DFT results

Crystal, Symmetry, System, Method, Ionization energy [eV]
InGaAlAs3, P3m1, "(11-20) surface, 6.2 Å film", DFT-LDA, 5.23